DFT results

Crystal	Space group	Case	Method	Remark	Result	lab value
La4Pt4MgIn	P4/m	-	hybrid DFT (HSE06)	-	density of states within about 0.4 eV of the Fermi level 0.545 states/eV per atom	-
BaRh2In5	Immm	(010)-oriented surface, film thickness 11.7 Å	DFT (r2SCAN)	-	surface energy 0.90 J/m2	-
L12 Ni3Al	-	-	DFT (LDA)	doubtful: it includes the strain energy of another functional's geometry	formation energy -0.47 eV/atom	formation enthalpy = -150.8 kJ/mol (298 K)
FeAuSb4	P2_1/c	-	DFT (PBEsol)	-	bulk modulus 94 GPa	-